First-principles data

formula	space group	system	expt.	method	remark	result
ThNi5	P6/mmm, no. 191	+1.5% biaxial strain parallel to (0001)	-	PBEsol	-	magnetic moment 0.17 μ_B/atom
HfNbCN	R3m	-	-	revTPSS	-	DOS within ~0.2 eV of EF 0.322 states/eV per atom; average Fermi velocity 6.954 10⁵ m/s
CdCl2-type CoCl2	R-3m, no. 166	-	bulk modulus = 22.9 GPa	r2SCAN+rVV10	-	B0 28 GPa
Si2GeN4	P21/m, no. 11	shear strain of +1.2% between the [100] and [010] directions	-	PBE	-	electron effective mass m* 0.42 m₀
Pt5Ge2Si3	C2/m	-	-	MACE-MPA-0 (machine-learned potential)	-	E_f -0.38 eV per atom
NbVReWS8	Pmm2, no. 25	-	-	PBE	-	calculated bandgap 0.00 eV
Co3Pd2Ge2Si3	Cmmm, no. 65	-	-	PBEsol	-	E_f -0.29 eV per atom
SbTaC2	P63mc, no. 186	-	-	PBE	-	E_f 0.61 eV per atom
ordered KCl0.5Br0.5	P-1, no. 2	-	-	PBEsol	-	cell volume per atom 32.8 A^3/atom
Cs3KAg2Sb2	Pm, no. 6	+1.5% biaxial strain parallel to (001)	-	PBE	-	cell volume per atom 42.3 A^3/atom
Mg2CdZnO4	P3m1, no. 156	ordered, space group P3m1, 30% unlike pairs	-	revPBE	doubtful: it includes the strain energy of another functional's geometry	E − E(P3m1 order, 40% unlike pairs) 3.742 meV/atom
AlBN2	R3m	-	-	rev-vdW-DF2	-	density 3.280 g/cc; average nearest-neighbor distance 1.649 Å; cell parameter a 2.865 Å; lattice constant c 14.06 Å; mean bond length between the Al site and its 3 nearest neighbours 1.813 Å